First-principles data

When one Cr atom on free-standing graphene with a divacancy whose 4 rim atoms each carry one H (at its deepest site) is calculated with r²SCAN+rVV10 (remark: the spin state depends on the k-mesh; a lower state that displaces an atom of the sheet isn't counted), the Hirshfeld magnetic moment of Cr is 2.88 μB and the total magnetisation is 2 μB.

When single Cr atom on freestanding 1T-PtSe2 monolayer with one Se vacancy in the top Se layer (where it lands from below) is calculated with r²SCAN+rVV10 (remark: the spin state depends on the k-mesh), the Hirshfeld magnetic moment of Cr is 4.42 μB and the total magnetisation is 6 μB.